Simulation summary

bare Si(100) p(2×2) surface with tilted dimers, surface Si atom (bonded to 3 Si, and to Si of the adsorbate; 0.3 Å below the adsorbate-free surface's top heavy atom) beside intact adsorbed Si2Cl6, coverage 0.85 per nm² by HSE06 ΔSCF on r²SCAN+rVV10 geometries (remark: its lab check passed, but had no case like this; at best metastable, as a reacted form is lower) => Si 2p3/2 core ionization energy (relative to the vacuum level of the surface with no adsorbate, calibrated using one experimental peak) 104.53 eV, XPS chemical shift of Si 2p3/2 from the substrate component 0.23 eV
dried amorphous SiO2, with strained, exposed Si and 1.4 free OH per nm², Si atom (in C4H13N2Si; bonded to H and 2 N, and to O of the surface) of reacted SiH(NMe2)3 (split into C4H13N2Si (on O) and C2H6N (on Si)), coverage 0.69 per nm² by HSE06 ΔSCF on r²SCAN+rVV10 geometries (remark: its lab check passed, but had no case like this; one small patch, and a learned potential made the glass; the surface is metastable, as it has a lower form; other products may be lower) => Si 2p3/2 core ionization energy (relative to the vacuum level of the surface with no adsorbate, calibrated using one experimental peak) 107.18 eV, XPS chemical shift of Si 2p3/2 from the substrate component -1.68 eV